SCAN predicts that WMoHf₂O₁₀ (Cm, monoclinic) (remark: doubtful: it includes the strain energy of another functional's geometry) has a formation energy per atom of -2.8 eV atom⁻¹. rev-vdW-DF2 predicts that ordered MoSe₀.₇₅Te₁.₂₅ (Pm, monoclinic) has a formation energy per atom of -0.3 eV atom⁻¹. r2SCAN predicts that CrB-type NbB (Cmcm) has a formation energy per atom of -0.9 eV atom⁻¹. LDA predicts that Na₃PN₂O₆ (Imm2, orthorhombic) (remark: doubtful: it includes the strain energy of another functional's geometry) has a formation energy per atom of -1.4 eV atom⁻¹. MACE-MPA-0 (machine-learned potential) gives Ru₆YLaB₄ (P6/mmm, hexagonal) a formation energy per atom of -0.4 eV atom⁻¹. PBEsol predicts that Hg₆SeTe₅ (Cm, monoclinic) has a formation energy per atom of -0.2 eV atom⁻¹. LDA gives SiGe₂N₄ (Imma, orthorhombic) a formation energy per atom of -0.8 eV atom⁻¹. r2SCAN+D3(BJ) predicts that a 2D sheet of Sn₂ZrHfS₈ (Pm, monoclinic) (1 layer) has a formation energy per atom of -1.1 eV atom⁻¹.